Simulation summary

Compound, Space group, Case, Method, V/N [Å³ per atom]
BaSrAg2P2, P-3m1, -1.2% biaxial strain in the (0001) plane, r²SCAN, 24.3